First-principles data

We ran r²SCAN molecular dynamics on one impact of a neutral 50 eV Ar atom on clean α-quartz SiO₂(0001) closed with siloxane bridges (incident along the normal, on a line that passes 1.66 Å from O at the top and 1.59 Å from O 0.2 Å below the top, slab at 0 K, depths below the host's highest atom, negative above it) (remark: the total energy wasn't well conserved; one trajectory, not a mean) and found that its rise in potential energy 0.8 fs into the simulation is -0.03 eV, its rise in potential energy 5 fs into the simulation is 0.15 eV, its rise in potential energy 9.2 fs into the simulation is 1.42 eV, its rise in potential energy 13.5 fs into the simulation is 6.04 eV, its rise in potential energy 18.2 fs into the simulation is 11.57 eV and its rise in potential energy 23.3 fs into the simulation is 10.05 eV.

When one impact of a neutral 35 eV Ar atom on Mo(110)-(2×1)-O, 0.5 ML O in threefold hollow sites (incident along the normal, aimed at a point 0.1 Å from the highest Mo atom, on a line that passes 1.77 Å from O 1.1 Å above the top and 1.78 Å from O 1.1 Å above the top, slab at 0 K, depths below the host's highest atom, negative above it) is calculated with r²SCAN molecular dynamics (remark: one trajectory, not a mean), the rise in potential energy 1 fs into the simulation is -0.03 eV, the rise in potential energy 6 fs into the simulation is 0.03 eV, the rise in potential energy 11 fs into the simulation is 0.65 eV, the rise in potential energy 16 fs into the simulation is 3.25 eV, the rise in potential energy 22.4 fs into the simulation is 17.58 eV and the rise in potential energy 24.7 fs into the simulation is 24.15 eV.

When the recoil ejection of O from the surface of bare tetragonal SrTiO3(001), TiO2-ended (kick along the outward normal to the O atom, which has 2 O-Sr and 2 O-Ti bonds to the surface and is outermost, 1.21 nm² cell at 0 K, one trajectory after a recoil of 10.23 eV) is calculated with r²SCAN molecular dynamics, the rise in potential energy 54.08 fs into the simulation is 7.92 eV and the rise in potential energy 69.53 fs into the simulation is 8.20 eV.

We ran r²SCAN molecular dynamics on one impact of a neutral 25 eV Ar atom on unpassivated a-InGaZnO₄ (incident along the normal, on a line that passes 0.86 Å from O 2.0 Å below the top and 1.02 Å from Zn 2.0 Å below the top, slab at 0 K, depths below the host's highest atom, negative above it) (remark: one trajectory, not a mean; a learned potential made the glass) and found that its rise in potential energy 70.7 fs into the simulation is 11.28 eV, its rise in potential energy 88.7 fs into the simulation is 11.35 eV, its rise in potential energy 106.7 fs into the simulation is 13.14 eV, its rise in potential energy 124.7 fs into the simulation is 13.71 eV, its rise in potential energy 142.5 fs into the simulation is 12.82 eV and its rise in potential energy 184.5 fs into the simulation is 13.19 eV.

We ran r²SCAN molecular dynamics on the recoil ejection of Ga from the surface of GaAs(100)-(2×2), ending in As-S pairs (kick along the outward normal to the Ga atom, which has 3 Ga-As and 1 Ga-S bonds to the surface and lies 1.50 Å below the highest atom, 1.28 nm² cell at 0 K, one trajectory after a recoil of 9.38 eV) and found that its rise in potential energy 224.17 fs into the simulation is 6.90 eV.

When the recoil ejection of HfBr from the surface of initially bare monoclinic HfO2(-111), then modified (O replaced by 2 Br: 3.1 per nm²) (kick along the outward normal to the group HfBr as a whole with ligands that it shared with its neighbours, which has 4 Hf-O, 1 Hf-Br and 1 Br-Hf bonds to the surface and whose Hf lies 2.50 Å below the highest atom, 1.31 nm² cell at 0 K, one trajectory after a recoil of 27.44 eV) is calculated with r²SCAN molecular dynamics, the rise in potential energy 13.03 fs into the simulation is 2.05 eV, the rise in potential energy 23.35 fs into the simulation is 4.14 eV, the rise in potential energy 36.22 fs into the simulation is 5.97 eV, the rise in potential energy 49.63 fs into the simulation is 7.43 eV, the rise in potential energy 65.52 fs into the simulation is 9.57 eV and the rise in potential energy 81.68 fs into the simulation is 11.30 eV.

We ran r²SCAN molecular dynamics on one impact of a neutral 25 eV Ar atom on β-Si3N4(0001) with 6.0 F and 6.0 NH per nm² (incident along the normal, on a line that passes 0.15 Å from H 0.7 Å above the top and 0.52 Å from N 0.2 Å below the top, slab at 0 K, depths below the host's highest atom, negative above it) (remark: one trajectory, not a mean) and found that its rise in potential energy 1.2 fs into the simulation is -0.03 eV, its rise in potential energy 7.1 fs into the simulation is 0.04 eV, its rise in potential energy 13 fs into the simulation is 0.99 eV, its rise in potential energy 19 fs into the simulation is 4.97 eV, its rise in potential energy 26.7 fs into the simulation is 11.44 eV and its rise in potential energy 27.6 fs into the simulation is 11.66 eV.

When the recoil ejection of AlF2 from the surface of fluorinated α-Al2O3(0001), with 5.1 terminal F and 5.1 bridging F per nm² (kick along the outward normal to the group AlF2 as a whole with ligands that it shared with its neighbours, which has 2 Al-O and 2 F-Al bonds to the surface and whose Al lies 1.61 Å below the highest atom, 1.37 nm² cell at 0 K, one trajectory after a recoil of 14.82 eV) is calculated with r²SCAN molecular dynamics, the rise in potential energy 91.7 fs into the simulation is 10.73 eV.